DFT results

We ran r2SCAN on Ta3N2 [P63/mmc, #194] (without spin polarization) and found that its volume is 12.4 Å³/atom.

We ran r2SCAN on Al2S3(20-1) [C2/m, #12] (remark: perhaps lowered by a distortion) and found that its surface energy is 0.25 J/m2.

We ran r2SCAN on BaPtAl3(112) [I4mm, #107] and found that its surface energy is 0.86 J/m2.

We ran r2SCAN on MnTi3N4 [P4/mmm, #123] and found that its calculated band gap is 0.00 eV.

When Be2GeSiP4(114) [I-42m, #121] is calculated with r2SCAN+rVV10 (remark: may be polar), the surface energy is 1.51 J/m2.

We ran r2SCAN on Ta2MnAl3(11-22) [P63/mmc, #194] and found that its surface energy is 2.16 J/m2.

We ran r2SCAN+rVV10 on TiTaO4 [P2/m, #10] and found that its density is 6.50 g/cm³, its energy above competing phases is 257 meV/atom and its cohesive energy is 7.05 eV/atom.

When PbLa7Cu16O32 [P1] is calculated with HSE06 (remark: the magnetic order is undecided), the largest atomic moment is 0.71 μB, the magnetisation is 0.02 T and the lead of parallel spins over the best other order is -2 meV per magnetic atom.